Calculated properties

- InOCl [Pmmn], gap: own, wavelength: 2000, thickness: 500: r2SCAN+rVV10 birefringence Δn at 2000 nm 0.110, V-number 22.2